{"compound": "Sb4SSeTe4", "space_group": "Cm", "system": "sheet, 2 layers", "method": "DFT-LDA", "remark": "doubtful", "ionization energy [eV]": 4.68}
{"compound": "NiAu", "system": "slab model of the (001) surface, ~14 Å thick, outermost Au replaced by Ag", "method": "optB86b-vdW", "net magnetic moment μ [μB/atom]": 0.21}
{"compound": "RuFe2Al3", "space_group": "P4/mmm", "system": "(110) surface, 8.2 Å film", "method": "GGA-PBEsol", "⟨dNN⟩ [angstrom]": 2.479, "slab thickness d between the centres of the outermost atoms [angstrom]": 6.740, "min. internuclear distance [angstrom]": 2.438}
{"compound": "Hf2Ti4In3", "space_group": "C2/m", "system": "neutral O interstitial, 27-atom cell", "method": "HSE", "electronic DOS in a window of about ±0.4 eV centered on the Fermi energy [states/eV per atom]": 0.525}
{"compound": "Ag4Br3I", "space_group": "I-42m", "system": "neutral Br vacancy (site 2 of 2), pure-element reservoirs, 32-atom supercell", "method": "r²SCAN", "energy of formation [eV]": 2.71}
{"compound": "TiNi4Al5(101) slab", "space_group": "P4/mmm", "system": "11.2 Å slab", "method": "HSE", "remark": "doubtful: it includes the strain energy of another functional's geometry", "surface energy γ [J/m2]": 2.35}
{"compound": "RhCu2In", "space_group": "I-4m2", "method": "MACE-MPA-0 (machine-learned potential)", "lowest optical phonon frequency at Γ (imaginary shown as negative) [1/cm]": 117.0}
{"compound": "IrNi5", "space_group": "C2/m", "method": "r²SCAN", "remark": "doubtful", "lowest optical phonon frequency at Γ (imaginary shown as negative) [1/cm]": 144.4}
{"compound": "WCrB", "space_group": "Pnma", "system": "(001) surface, 10.6 Å film", "method": "r²SCAN+rVV10", "workfunction [eV]": 4.59}
{"compound": "AuAg8", "system": "slab model of the (110) surface, slab thickness ca. 12 Å, Miller indices {100} in the underlying cubic lattice, Cd substitution at the outermost Ag positions", "method": "r²SCAN", "workfunction [eV]": 4.14}
{"compound": "Sc4BiAsSe2", "space_group": "P2/m", "system": "neutral Se vacancy (site 2 of 2), 32-atom cell", "method": "GGA-PBEsol", "electronic DOS in a window of about ±0.4 eV centered on the Fermi energy [states/eV per atom]": 0.485}
{"compound": "Ca2Ga2O5", "space_group": "Ima2", "system": "Zr replacing Ga (4-fold site), 1 of 8 replaced", "method": "r²SCAN+SOC", "remark": "doubtful: it includes the strain energy of another functional's geometry", "substitution energy [eV]": -1.06}
{"compound": "Zr2BiO2", "space_group": "I4/mmm", "system": "(101) surface, 7.1 Å film", "method": "DFT-LDA", "remark": "doubtful: it includes the strain energy of another functional's geometry", "surface energy γ [J/m2]": 1.28}
{"compound": "SnAs(10-10) slab", "space_group": "P63/mmc", "system": "13.7 Å slab", "method": "HISS", "remark": "doubtful: it includes the strain energy of another functional's geometry", "surface energy γ [J/m2]": 0.53}
{"compound": "Zr6FeCo5", "space_group": "Cmmm", "method": "HISS", "net magnetic moment μ [μB/atom]": 0.42}
{"compound": "MnFe2Co", "system": "slab model of the (11-20) surface, ~7 Å thick, outermost Mn replaced by Ni", "method": "r²SCAN", "remark": "doubtful", "workfunction [eV]": 4.15}
{"compound": "AlInGe2O7", "space_group": "Imma", "method": "GGA-PBEsol", "remark": "doubtful: the cell and its end members may not have kept one structure", "mixing energy relative to In2Ge2O7 and Al2Ge2O7 in the Fd-3m structure [meV/atom]": -4.531}
{"compound": "Ni2Mo3O8", "space_group": "P63mc", "system": "Sb replacing Mo, 1 of 6 replaced", "method": "mTASK", "net magnetic moment of the simulation cell (spin only) [μ_B]": 9, "maximum site-projected spin moment [μ_B]": 1.761}
{"compound": "V4Ni2P3", "space_group": "Amm2", "method": "MACE-MPA-0 (machine-learned potential)", "V/N [A^3/atom]": 11.9}
{"compound": "HfTi5In6", "space_group": "Immm", "system": "(001) surface, 19.0 Å film", "method": "r²SCAN", "⟨dNN⟩ [angstrom]": 2.958, "slab thickness d between the centres of the outermost atoms [angstrom]": 17.32, "min. internuclear distance [angstrom]": 2.883}
{"compound": "HfTiIrAl8", "space_group": "I4/mmm", "method": "PBEsol+D3(BJ)-ATM", "E_f [eV/atom]": -0.47}
{"compound": "Pb3Zn2Sn3S8", "space_group": "Cm", "method": "PET-MAD-S 1.6 (machine-learned potential)", "E_f [eV/atom]": -0.63}
{"compound": "Nb3Mo3CuAl", "space_group": "R3", "system": "Pt replacing Cu, 1 of 4 replaced", "method": "PET-MAD-S 1.6 (machine-learned potential)", "substitution energy [eV]": -1.94}
{"compound": "Te", "space_group": "P3121", "method": "rSCAN", "calculated bandgap energy [eV]": 0.48, "measured": "band gap 0.33 eV (298 K)"}